Simulation summary

Mg2Mn3AlTe8 (R-3m)
functional: SevenNet-0 (machine-learned potential)
compression modulus: 35 GPa

GeSnS₃Se (P3m1)
functional: rVV10
compression modulus: 37 GPa

NbWSi₂ (Immm)
functional: PET-OMat-S (machine-learned potential)
compression modulus: 184 GPa

ordered Cd₀.₃₇₅Zn₀.₆₂₅S (P3m1)
functional: Stillinger-Weber (force field)
compression modulus: 82 GPa

kyanite (Al₂SiO₅) (P1̄)
functional: rigid-ion Morse (force field)
compression modulus: 206 GPa
experimental value: bulk modulus = 184 GPa (kyanite, 300 K)

GaAlP2 (R3m)
functional: DFT-PBEsol
compression modulus: 86 GPa

Pd₂LaAs₂ (P4/mmm)
functional: DFT-PBE
compression modulus: 93 GPa

zinc-blende titanium monocarbide
functional: SevenNet-0 (machine-learned potential)
compression modulus: 165 GPa
experimental value: TiC (NaCl structure, Fm-3m): bulk modulus = 242 GPa (from elastic constants)